compound	space group	theory	volume-specific absorption cross-section σ_abs/V of a small sphere in H₂O (400–700 nm) [μm²/μm³]	volume-specific absorption cross-section σ_abs/V of a small sphere in H₂O (700–1350 nm) [μm²/μm³]
Ag2AuBi	Cmcm	r2SCAN	15	3.9
Sc3PtGa2AlGe2	Amm2	r2SCAN	10	4.3
WPt8Zn2	C2/m	r2SCAN	9.3	3.4
monoclinic Ga2IrCa8	C2/m	r2SCAN	27	6.6
Sb(SeO3)2	R3	r²SCAN+rVV10	3.9	1.1
orthorhombic Zn8Au3Ag	Fmmm	r2SCAN	18	2.2
orthorhombic Zn3Pd4Ti	Pmma	r2SCAN	14	5.3
ZrNb3	Cmcm	r2SCAN	15	3.2
orthorhombic Rh3ZrSc2	Cmmm	r2SCAN	18	7.4
Zr4InGaC2	P-6m2	r2SCAN	15	5.6
Ag7Se	Fm-3m	r2SCAN	24	3.6
tetragonal InYLa2C	P4/mmm	r2SCAN	18	5.1
tetragonal Al4Pt3La2Si	P-4m2	r2SCAN	20	5.6
tetragonal Bi4Pt3PdBa2	P-4m2	r²SCAN+rVV10	21	7.9
tetragonal GaIr4MgSc2	P4/mmm	r2SCAN	17	4.9
trigonal Sc3CSbN	P-3m1	r2SCAN	21	5.6
Ti2MoC3	Pnma	r2SCAN	11	7.6
tetragonal AuPdYbSi2	I-4m2	r2SCAN	24	6.2
hexagonal GaRhTa	P-62m	r2SCAN	9.0	3.1
FeCo2Pt	I4/mmm	r2SCAN	13	3.9
tetragonal Ga4Co2Fe	I4/mmm	r2SCAN	17	4.6
cubic AlTa3	Pm-3n	r2SCAN	13	5.0
rhombohedral GaAuMg4	R-3m	r2SCAN	19	3.3
rhombohedral Al4IrCo2	R-3m	r2SCAN	21	6.8